RbW2O6 (space group Fd-3m) | DFT-PBE | average DOS within approximately ±0.4 eV of the Fermi level 0.501 states/eV per atom
FeZn₅Te₆ (space group P3m1, trigonal) | DFT-PBE | average DOS within approximately ±0.4 eV of the Fermi level 0.289 states/eV per atom | spin polarization P close to the Fermi level -72.65 % | largest local spin magnetic moment μ_spin 3.187 μ_B
W₂Mo₂Se₃Te₅ (space group Pm, monoclinic), +1.5% biaxial strain in (001), no Poisson relaxation | r2SCAN+rVV10 | average DOS within approximately ±0.4 eV of the Fermi level 0.266 states/eV per atom
WNb₃Se₂Te₆ (space group P3m1, trigonal) | DFT (LDA) (remark: doubtful) | average DOS within approximately ±0.4 eV of the Fermi level 0.660 states/eV per atom